Formula	Case	Theory	Remark	Result
low-density amorphous InGaZnO4 (5.24 g/cm³)	In atom (neighbours O at 2.06, 2.11, 2.12, 2.18 and 2.23 Å; nearest metal Zn at 3.02 Å), defect-free, melt-quenched sample 4	LAK ΔSCF on r2SCAN geometries	not checked against measurements; a learned potential made the glass	XPS chemical shift ΔEb of the In 3d level relative to its mean in the defect-free film -0.26 eV
gas-phase oxidative addition NbCp(CO)3 + H2 → NbH2Cp(CO)3	-	PBE0-D3(BJ)//ωB97X-D3(BJ)	the same calculation in ωB97M-V missed its lab check on activation energies	singlet TS enthalpy at 298 K with respect to the isolated reactants (step 2 of 2) -61.9 kJ mol⁻¹
amorphous In-Ga-Zn oxide (In:Ga:Zn = 10:1:1)	In atom (bonded to 5 O; 2.62 Å from the defect) at interstitial H (charge -1; as a hydroxyl; nearest metals In at 2.6 Å, In at 2.6 Å, In at 2.8 Å, In at 2.9 Å and In at 3.0 Å)	LAK on r2SCAN geometries	such values missed their lab check, which had only other elements; a learned potential made the glass; it may ionize in a larger cell; metals trap two of the electrons, and in HSE06 such forms are almost never as stable as charge +1; includes a lasting rearrangement of the glass	C_Q(¹¹⁵In) 258 MHz
oxidative-addition intermediate for RhCl(CO)(g) + SiH4(g) → RhH(SiH3)Cl(CO)(g)	triplet, with both the old and the new bonds, off the path	ωB97X-D3(BJ)	-	scissile Si–H bond distance 1.56 Å; Si-H Mayer bond order (bond broken by the reaction) 0.74; d(Rh–Si) for the bond formed by the reaction 2.40 Å; Mayer bond order for the rhodium–silicon bond established in the course of the reaction 0.53; d(Rh–H) for the bond formed by the reaction 1.93 Å; Mayer bond order for the rhodium–hydrogen bond established in the course of the reaction 0.25